Calculated properties

PET-OMat-S (machine-learned potential) gives Ca4SnN4 (P-1, no. 2) a G_VRH of 46.20 GPa, a Hill-averaged Young's modulus of 117.1 GPa, a νH of 0.268, a polycrystalline longitudinal sound velocity of 6.329 km s⁻¹, a polycrystalline transverse sound velocity of 3.565 km s⁻¹ and an elastic Debye temperature θD of 459.2 K.
PET-OMAD-S (machine-learned potential) gives ordered GaP0.6As0.4 (Imm2, no. 44) a G_VRH of 41.68 GPa, a Hill-averaged Young's modulus of 104.8 GPa, a νH of 0.257, an empirically predicted hardness HV of 6.294 GPa, a polycrystalline longitudinal sound velocity of 5.230 km s⁻¹ and a polycrystalline transverse sound velocity of 2.992 km s⁻¹.
MACE-MPA-0 (machine-learned potential) gives Mn2FeCoAl8 (I4/mmm) a G_VRH of 88.92 GPa, a Hill-averaged Young's modulus of 221.2 GPa, a highest phonon frequency at q = 0 for the cell used in the calculation of 416.0 1/cm, a formation energy referenced to the P4/mmm phases of MnFeAl4 and MnCoAl4 of -6.578 meV/atom, a νH of 0.244 and a polycrystalline longitudinal sound velocity of 7.396 km s⁻¹.
PBEsol predicts that Al6N5P (P31m, no. 157) has a G_VRH of 96.31 GPa, a Hill-averaged Young's modulus of 243.5 GPa, an elastic constant C11 of 312.4 GPa, an elastic constant C12 of 119.5 GPa and an elastic constant C13 of 91.99 GPa.
PET-OMat-S (machine-learned potential) predicts that Ag3Y6Al2In (Immm) has a G_VRH of 27.97 GPa, a Hill-averaged Young's modulus of 72.84 GPa, a νH of 0.302, a polycrystalline longitudinal sound velocity of 4.149 km s⁻¹, a polycrystalline transverse sound velocity of 2.209 km s⁻¹ and an elastic Debye temperature θD of 252.1 K.
PBEsol gives SrLuCuS3 (Cmcm, no. 63) a G_VRH of 24.22 GPa, a Hill-averaged Young's modulus of 64.47 GPa, a νH of 0.331, a polycrystalline longitudinal sound velocity of 4.083 km s⁻¹ and a polycrystalline transverse sound velocity of 2.052 km s⁻¹.
SevenNet-0 (machine-learned potential) predicts that Ba4Pd4Te3Se (Imm2, no. 44) has a G_VRH of 17.37 GPa, a Hill-averaged Young's modulus of 47.08 GPa, a highest phonon frequency at q = 0 for the cell used in the calculation of 133.6 1/cm, a formation energy referenced to the P63/mmc phases of BaPdTe and BaPdSe of 4.470 meV/atom, a νH of 0.355 and a polycrystalline longitudinal sound velocity of 3.376 km s⁻¹.
PBE0 gives Mg3HfZr2Ir3Al3 (Imm2, no. 44) a G_VRH of 73.62 GPa, a Hill-averaged Young's modulus of 190.9 GPa, a highest phonon frequency at q = 0 for the cell used in the calculation of 375.8 1/cm, a formation energy referenced to the F-43m phases of MgZrIrAl and MgHfIrAl of -0.151 meV/atom, a νH of 0.297 and a polycrystalline longitudinal sound velocity of 5.252 km s⁻¹.
MACE-MPA-0 (machine-learned potential) gives SrCaIn4O8 (F-43m, no. 216) a G_VRH of 33.98 GPa, a Hill-averaged Young's modulus of 92.58 GPa, an elastic constant C11 of 135.5 GPa, an elastic constant C12 of 100.1 GPa, an elastic constant C44 of 52.52 GPa and a νH of 0.362.
PET-OMAD-S (machine-learned potential) gives Al4P2BiSb (P-4m2, no. 115) a G_VRH of 29.25 GPa, a Hill-averaged Young's modulus of 75.74 GPa, an elastic constant C11 of 104.3 GPa, an elastic constant C12 of 32.96 GPa, an elastic constant C13 of 48.43 GPa and an elastic constant C33 of 85.41 GPa.
LDA predicts that BaGa2Te4 (P4/nbm) has a G_VRH of 15.15 GPa, a Hill-averaged Young's modulus of 38.49 GPa, an elastic constant C11 of 43.60 GPa, an elastic constant C12 of 17.65 GPa, an elastic constant C13 of 16.91 GPa and an elastic constant C33 of 63.93 GPa.
MACE-MPA-0 (machine-learned potential) predicts that ZrFe4Co (R3m, no. 160) has a G_VRH of 65.22 GPa, a Hill-averaged Young's modulus of 172.8 GPa, a highest phonon frequency at q = 0 for the cell used in the calculation of 293.8 1/cm, a formation energy referenced to the F-43m phases of ZrCo5 and ZrFe5 of -13.49 meV/atom, a νH of 0.324 and a polycrystalline longitudinal sound velocity of 5.704 km s⁻¹.